Computed values

| compound | space group | case | functional | remark | calculated lowest direct bandgap [eV] | experiment |
|---|---|---|---|---|---|---|
| HP-bismuth oxide | - | +1.6% biaxial strain in the (0001) plane | AK13 | - | 2.459 | unstrained Bi2O3 (β, tetragonal, P-421c): band gap = 2.58 eV |
| AlBN₂ | Pmc2₁ | at 4 GPa | TASK | - | 6.061 | - |
| LuInW2O8 | P-3m1 | on the lattice of ScInW2O8 | DD-r2SCANH | doubtful: the result may owe much to the strain of another method's geometry | 6.115 | - |
| KAgTe | P6₃/mmc | - | vdW-DF3-opt1 | - | 0.364 | - |
| orthorhombic SiS2 | Ibam | -2.25% uniaxial strain along [010] | HSE06+D3(BJ) | - | 4.209 | - |
| Ga2Al2N3As | Cmm2 | on the lattice of Ga2Al2N3P | HSE06 | - | 0.404 | - |
| delafossite copper aluminum oxide | R3̄m | -0.8% uniaxial strain along [11-20] | DD-RSH-CAM | - | 5.280 | - |
| B₃As₂Sb | P4̄m2 | - | PBE0+SOC | - | 1.865 | - |
| HSbS₂ | C2/m | - | r2SCAN+D3(BJ) | - | 1.802 | - |
| MgZn5S3Se3 | P3m1 | +2.4% biaxial strain in the (0001) plane, other dimensions held | HSE06 | - | 2.651 | - |
| MgS2 | Pa-3 | +2% biaxial strain in the (001) plane, other dimensions held | GW (G0W0 from r2SCAN) | - | 4.505 | - |
| InAlS₃ | R3c | -3% uniaxial strain along [0001] | HSE06 | - | 2.868 | - |
| In₃Ga₃As₄P₂ | P3m1 | - | r2SCAN | - | 0.329 | - |
| indium tantalate (InTaO₄) | Cmmm | - | r2SCAN | - | 3.049 | - |
| ZnHfN2 | I41/amd | - | HSE06 | - | 2.848 | - |
| InGaAl2Sb4 | P-4m2 | at 3 GPa | TASK | - | 1.419 | - |